DFT results

ZnSe (F-43m) with Cl on 3.12% of the Se sites (6.9×10²⁰ cm⁻³), periodic array of neutral dopants, at the undoped r2SCAN lattice by r2SCAN meta-GGA (remark: not checked against measurements; rough, as the carriers share unlike valleys) => mean Δa/a_0 (free cell) 0.304 %, lattice strain Δa/a_0 normalised by the number of dopant atoms per unit volume 4.43 Å³, calculated band gap change due to dopant-induced lattice strain alone -0.039 eV
Sn-doped MgZnO2 (Pmc2₁), 6.25% Sn_Zn, 1.3×10²¹ cm⁻³, long-range-ordered alloy, regularly spaced neutral dopants, constrained to the pristine r2SCAN cell by r2SCAN meta-GGA (remark: not checked against measurements) => mean Δa/a_0 (free cell) 0.471 %, fractional change in lattice parameter a upon cell relaxation 0.274 %, free-cell lattice strain along b 0.418 %, lattice strain Δc/c₀ at zero stress 0.723 %, lattice strain Δa/a_0 normalised by the number of dopant atoms per unit volume 3.56 Å³, calculated band gap change due to dopant-induced lattice strain alone -0.051 eV
F-43m AlAs containing 3.4×10²⁰ cm⁻³ of Be_Al defects (1.56% of Al sites), periodic arrangement of neutral dopant atoms, cell size and shape as in the undoped r2SCAN bulk by r2SCAN meta-GGA (remark: not checked against measurements) => mean Δa/a_0 (free cell) -0.122 %, lattice strain Δa/a_0 normalised by the number of dopant atoms per unit volume -3.57 Å³, calculated band gap change due to dopant-induced lattice strain alone -0.006 eV
bulk BAs (F-43m) in which Sn substitutes for 3.12% of the B (N_Sn = 1.1×10²¹ cm⁻³), periodic arrangement of neutral dopant atoms, cell size and shape as in the undoped r2SCAN bulk by r2SCAN meta-GGA (remark: not checked against measurements) => mean Δa/a_0 (free cell) 0.929 %, lattice strain Δa/a_0 normalised by the number of dopant atoms per unit volume 8.14 Å³, calculated band gap change due to dopant-induced lattice strain alone 0.029 eV
InGaZnO4 (R3m) with Y on 6.25% of the Zn sites (7.7×10²⁰ cm⁻³), crystal with Ga and Zn in separate layers, periodic array of neutral dopants, at the undoped r2SCAN lattice by r2SCAN meta-GGA (remark: not checked against measurements) => mean Δa/a_0 (free cell) 0.360 %, lattice strain Δc/c₀ at zero stress 0.608 %, in-plane lattice strain (⊥ c) on relaxing the cell 0.236 %, lattice strain Δa/a_0 normalised by the number of dopant atoms per unit volume 4.70 Å³, calculated band gap change due to dopant-induced lattice strain alone -0.048 eV
rutile GeO2 (P42/mnm) containing 1.5×10²¹ cm⁻³ substitutional F on O sites (2.08% site fraction), periodic arrangement of neutral dopant atoms, cell size and shape as in the undoped r2SCAN bulk by r2SCAN meta-GGA (remark: not checked against measurements) => mean Δa/a_0 (free cell) 0.442 %, lattice strain Δc/c₀ at zero stress 0.519 %, in-plane lattice strain (⊥ c) on relaxing the cell 0.404 %, lattice strain Δa/a_0 normalised by the number of dopant atoms per unit volume 2.96 Å³, calculated band gap change due to dopant-induced lattice strain alone -0.187 eV
V-substituted SiGe (F-43m, 3.12% V occupancy on the Si site, 7.3×10²⁰ cm⁻³), long-range-ordered alloy, regularly spaced neutral dopants, constrained to the pristine r2SCAN cell by r2SCAN meta-GGA (remark: not checked against measurements) => mean Δa/a_0 (free cell) 0.155 %, lattice strain Δa/a_0 normalised by the number of dopant atoms per unit volume 2.11 Å³, calculated band gap change due to dopant-induced lattice strain alone 0.007 eV
Zn-doped 3C-SiC (F-43m, 7.6×10²⁰ cm⁻³, 1.56% of Si sites substituted), periodic arrangement of neutral dopant atoms, cell size and shape as in the undoped r2SCAN bulk by r2SCAN meta-GGA (remark: not checked against measurements) => mean Δa/a_0 (free cell) 0.117 %, lattice strain Δa/a_0 normalised by the number of dopant atoms per unit volume 1.55 Å³, calculated band gap change due to dopant-induced lattice strain alone 0.002 eV
tin-doped cubic SrTiO3 (space group Pm-3m), 3.7% Ti-site substitution, 6.2×10²⁰ cm⁻³, periodic arrangement of neutral dopant atoms, cell size and shape as in the undoped r2SCAN bulk by r2SCAN meta-GGA (remark: not checked against measurements; forms that distort the whole host were lower) => mean Δa/a_0 (free cell) 0.150 %, lattice strain Δa/a_0 normalised by the number of dopant atoms per unit volume 2.42 Å³, calculated band gap change due to dopant-induced lattice strain alone -0.010 eV
wurtzite CdSe (P6₃mc) containing 1.1×10²¹ cm⁻³ of In on the Cd site (6.25% substitution), periodic neutral dopants, pristine r2SCAN+rVV10 cell by r2SCAN meta-GGA (remark: not checked against measurements) => mean Δa/a_0 (free cell) 0.372 %, lattice strain Δc/c₀ at zero stress 0.417 %, in-plane lattice strain (⊥ c) on relaxing the cell 0.349 %, lattice strain Δa/a_0 normalised by the number of dopant atoms per unit volume 3.38 Å³, calculated band gap change due to dopant-induced lattice strain alone -0.028 eV